First-principles data

r²SCAN on r²SCAN+rVV10 geometries gives a surface Ti atom (bonded to 5 O, and to S of the adsorbate; 0.7 Å below the adsorbate-free surface's top heavy atom) beside intact adsorbed H2S on bare anatase TiO2(101) (coverage 0.86 per nm²) a ground-state Bader charge of Ti of 2.27 e and a final-state Bader charge of Ti, including the core-hole charge of 2.06 e. r²SCAN on r²SCAN+rVV10 geometries gives a surface Ti atom (bonded to 5 N, and to N of the adsorbate; 0.1 Å below the adsorbate-free surface's top heavy atom; one of 2 alike) beside the adsorbed product of the step Zr(NEtMe)4 → Zr(NEtMe)3* + NEtMe* on clean TiN(100) (adsorbed at a surface density of 0.86 × 10¹⁴ per cm²) (remark: the product may have lower forms) a ground-state Bader charge of Ti of 1.79 e, a final-state Bader charge of Ti, including the core-hole charge of 1.42 e and an initial-state Ti 2p3/2 CLS range over like atoms (max − min) of 0.12 eV.